Calculated properties

With RPA@PBEsol, we obtain for Fe4Al3Ge (Im-3m) (remark: doubtful: it includes the strain energy of another functional's geometry) an energy of mixing from FeAl and FeGe in the Pm-3m structure of -29.71 meV/atom.